First-principles data

compound, case, theory, remark, isotropic component of the ¹⁷⁷Hf hyperfine tensor [MHz], dipolar ¹⁷⁷Hf hyperfine coupling constant T (A∥ = a_iso + 2T) [MHz]
monoclinic HfO₂, "O–O complex (Oᵢ–Oᵢ), charge -1, spin 1/2, about C1 symmetry, nucleus: Hf with 8 O at 2.05 to 2.33 Å, 2.16 Å from the atom with the most spin", DD-PBE0 on HSE06 geometries, this charge is never the stable one; the isotropic part lacks core polarization, -19.6, -0.62